DFT results

Task: estimate the r2SCAN result for the triclinic Mo16 Na1 O56 Tc1 Zn6(010) surface (space group P1).
Answer: γ_surf 0.18 J/m^2

Q: What does r2SCAN give for the tetragonal B16 La15 Pt44(001) surface (space group P4)?
A: The γ_surf is 1.30 J/m^2.

Q: What does r2SCAN give for the Aurivillius-phase CaBi2Ta2O9(311) surface (space group Cmc21)?
A: The γ_surf is 1.03 J/m^2.

Q: What does r2SCAN give for the tetragonal Nd1 O2 Te1 Tm1(110) surface (space group I4mm)?
A: The γ_surf is 1.28 J/m^2.

Q: What does r2SCAN+rVV10 give for the cubic Hg(001) surface (space group Fm-3m)?
A: The γ_surf is 0.40 J/m^2.

Q: What does r2SCAN give for the tetragonal Fe1 Ni6 Si1(111) surface (space group P4/mmm)?
A: The γ_surf is 2.41 J/m^2.

Q: What does r2SCAN give for the (311) surface of Zr2N (space group Fd-3m)?
A: The γ_surf is 1.99 J/m^2.

Task: estimate the r2SCAN result for the triclinic Cs24 Sb2 Sn7 Te23(1-10) surface (space group P1) (remark: may be polar).
Answer: γ_surf 0.20 J/m^2